{"compound": "NiCoAu5Fe3", "space_group": "Pm, no. 6", "method": "PET-OMat-S (machine-learned potential)", "compression modulus [GPa]": 145}
{"compound": "ZnCdMg4S6", "space_group": "P2/m, no. 10", "method": "SevenNet-l3i5 (machine-learned potential)", "compression modulus [GPa]": 73}
{"compound": "IrMoNb2", "space_group": "Fm-3m, no. 225", "method": "GGA-PBEsol", "compression modulus [GPa]": 259}
{"compound": "UNaS4", "space_group": "R-3m, no. 166", "method": "GGA-PBEsol", "compression modulus [GPa]": 41}
{"compound": "Ti3TaO8", "space_group": "R-3, no. 148", "method": "r²SCAN", "compression modulus [GPa]": 261}
{"compound": "Al2Te3", "space_group": "I41md", "method": "GGA-PBEsol", "compression modulus [GPa]": 19}
{"compound": "Ti2Nb3Ru5", "space_group": "P4/mmm", "method": "GGA-PBEsol", "compression modulus [GPa]": 247}
{"compound": "Ni2La3N6", "space_group": "I4/mmm, no. 139", "method": "PET-MAD-S 1.6 (machine-learned potential)", "remark": "not the ground state", "compression modulus [GPa]": 143}
{"compound": "FeZrSi", "space_group": "P4/nmm, no. 129", "system": "on the lattice of LuFeSi", "method": "r²SCAN", "compression modulus [GPa]": 104}
{"compound": "B2 nickel monoaluminide", "method": "r²SCAN", "compression modulus [GPa]": 184, "lab value": "bulk modulus = 166 GPa"}
{"compound": "delta-Ni3Ta", "method": "GGA-PBEsol", "compression modulus [GPa]": 247}
{"compound": "CuSr2PAs", "space_group": "Cmc21, no. 36", "method": "SevenNet-0 (machine-learned potential)", "compression modulus [GPa]": 41}
{"compound": "Ru3Ta", "space_group": "I4/mmm, no. 139", "system": "on the lattice of TaAl3", "method": "r²SCAN", "compression modulus [GPa]": 216}
{"compound": "VKSe2", "space_group": "P63/mmc, no. 194", "system": "on the lattice of KNbSe2", "method": "SG4", "compression modulus [GPa]": 45}
{"compound": "Ag3TlGa2S6", "space_group": "I-4", "system": "on the lattice of Ag3TlGa2Se6", "method": "r²SCAN", "compression modulus [GPa]": 29}
{"compound": "FeNbF6", "space_group": "Fm-3m", "method": "rVV10", "compression modulus [GPa]": 81}
{"compound": "Ta2NiGe2", "space_group": "C2/m, no. 12", "method": "SevenNet-l3i5 (machine-learned potential)", "compression modulus [GPa]": 186}
{"compound": "Tl2SrAs2", "space_group": "R-3m, no. 166", "method": "SevenNet-l3i5 (machine-learned potential)", "compression modulus [GPa]": 27}
{"compound": "Cs2AlF6", "space_group": "P-3m1", "system": "at 15 GPa", "method": "r²SCAN", "compression modulus [GPa]": 101}
{"compound": "Zn2CdMg3Te6", "space_group": "Cm, no. 8", "method": "PET-MAD-S 1.6 (machine-learned potential)", "compression modulus [GPa]": 39}
{"compound": "GaZn3Sr4", "space_group": "Pmm2, no. 25", "method": "HSE06", "compression modulus [GPa]": 25}
{"compound": "Ba3GeO5", "space_group": "P-43m, no. 215", "method": "MACE-MPA-0 (machine-learned potential)", "compression modulus [GPa]": 68}
{"compound": "RuNiLaGe2", "space_group": "I-4m2, no. 119", "method": "GGA-PBEsol", "compression modulus [GPa]": 125}
{"compound": "Cd2Pd2Ba3", "space_group": "Immm, no. 71", "method": "PET-OMat-S (machine-learned potential)", "compression modulus [GPa]": 27}